Calculated properties

formula & symmetry & system & method & density of states within about 0.4 eV of the Fermi level [states/eV per atom] \\
\hline
V$_{3}$Mo$_{8}$ & C2/m, monoclinic & Nb incorporated on the vanadium sublattice (site 2 of 2), 1 of 9 replaced & SOGGA11 & 0.599 \\
TiPdTe$_{4}$ & P-3m1, trigonal & neutral Ti on the Pd site, simulation box of 24 atoms & DFT (r2SCAN) & 0.579 \\
Y$_{2}$CdGe$_{2}$ & P4/mbm, tetragonal & Ga incorporated on the Ge sublattice, 1 of 12 replaced & DFT (LDA) & 0.363 \\
Pd2PtF9 & P321 & - & DFT-PBEsol & 0.732 \\
Ni2In3 & P-3m1 & - & mBEEF & 0.328 \\
Ca2PdCu4Ge3 & P-4m2 & neutral Ge interstitial, 30-atom cell & vdW-DF2 & 0.379 \\
LaZrGe & P4/nmm, tetragonal & - & r2SCAN+SOC & 1.115 \\
LaPdGa & P-62m, hexagonal & - & hybrid DFT (HSE06) & 0.509 \\